Simulation summary

* CaPb gate on amorphous Al2O3: r2SCAN (remark: a learned potential made the glass) Φ_m of the separated electrode 2.65 eV, ideal work of separation with unrelaxed surfaces 1.72 J/m^2
* Fm-3m Ag(111) on P2/c ScTaO4(010): r2SCAN+rVV10 (remark: this method failed a lab check: work of separation) work of separation 0.707 J/m^2
* Co2Si(001) (Pnma)/Ca4Bi2O(001) (I4/mmm) stack: r2SCAN+rVV10 closest atomic contact across the interface 2.67 Å, dipole-induced potential shift at the interface 1.36 eV
* Im-3m W(110) on P21/c LaVO4(011): r2SCAN+rVV10 with HSE06 band edges (remark: this method failed a lab check: a barrier's change between two metals on one substrate) E_c − E_F at the interface 0.872 eV, E_F − E_v at the interface 4.25 eV